First-principles data

| Formula | Symmetry | Case | Functional | Remark | Result |
|---|---|---|---|---|---|
| Ti₂W | P3̄m1 | - | r2SCAN | - | density of states within about 0.2 eV of the Fermi level 1.332 states/eV per atom; mean Fermi velocity 2.895 10⁵ m/s; Drude plasma energy (mean over directions) 5.201 eV; Drude plasma energy (in the basal plane) 4.426 eV; Drude plasma energy (along c) 6.480 eV; resistivity times mean free path, ρλ (mean over directions) 7.090 10⁻¹⁶ Ω m² |
| SnTe₃ | P4/mmm | - | MS-PBEl | doubtful: the k-mesh, or the interpolation on it, may be too coarse | density of states within about 0.2 eV of the Fermi level 0.474 states/eV per atom; mean Fermi velocity 10.20 10⁵ m/s |
| YNi₂ | Fd3̄m | - | LDA (VWN) | - | density of states within about 0.2 eV of the Fermi level 0.512 states/eV per atom |
| MnPd₂Pb | Fm3̄m | (001) in-plane biaxial strain of -1.2% | r2SCAN+SOC | - | density of states within about 0.2 eV of the Fermi level 0.444 states/eV per atom; largest spin moment on one atom 4.229 μB; largest orbital moment on one atom, in size 0.008 μB |
| MAX-phase niobium gallium carbide | - | (101̄0) in-plane biaxial strain of +1.6% | PBEsol | - | density of states within about 0.2 eV of the Fermi level 0.441 states/eV per atom; energy relative to the unstrained cell 8.111 meV/atom; mean in-plane stress, positive in tension 5.558 GPa |
| WRh₂ | Immm | - | r2SCAN+SOC | - | density of states within about 0.2 eV of the Fermi level 0.908 states/eV per atom; mean Fermi velocity 4.070 10⁵ m/s |
| MoAgPt | I4mm | - | PBEsol | - | density of states within about 0.2 eV of the Fermi level 0.554 states/eV per atom; mean Fermi velocity 5.439 10⁵ m/s; shear modulus (Hill average) 94.45 GPa; Young's modulus (Hill average) 246.4 GPa; elastic constant C11 394.6 GPa; elastic constant C12 90.86 GPa |
| Ni₂HfAs₂ | P3̄m1 | - | LAK | - | density of states within about 0.2 eV of the Fermi level 0.538 states/eV per atom |
| Nb₈Ir | I4/mmm | - | r2SCAN | - | density of states within about 0.2 eV of the Fermi level 0.840 states/eV per atom |
| hexagonal InFeO3 | P63/mmc | - | WC | not the ground state | density of states within about 0.2 eV of the Fermi level 0.597 states/eV per atom; spin polarisation near the Fermi level 29.30 %; largest spin moment on one atom 3.517 μB |
| Pt2AuIn | P4/mmm | - | SCAN+rVV10 | - | density of states within about 0.2 eV of the Fermi level 0.146 states/eV per atom |
| CaMgAu2Ga | I-4m2 | - | BEEF-vdW | - | density of states within about 0.2 eV of the Fermi level 0.495 states/eV per atom |
| HfMnAu₄ | P4/mmm | pressurized to 8 GPa | vdW-DF | - | density of states within about 0.2 eV of the Fermi level 0.426 states/eV per atom; spin polarisation near the Fermi level 11.30 %; largest spin moment on one atom 4.030 μB |
| IrPt₃ | Pm3̄m | - | vdW-DF3-opt1 | - | density of states within about 0.2 eV of the Fermi level 1.528 states/eV per atom |
| ZrTiGe | I4/mmm | - | HSE06 | - | density of states within about 0.2 eV of the Fermi level 0.744 states/eV per atom |
| TiTaWMo | Pm | - | rev-vdW-DF2 | - | density of states within about 0.2 eV of the Fermi level 1.038 states/eV per atom; mean Fermi velocity 3.935 10⁵ m/s |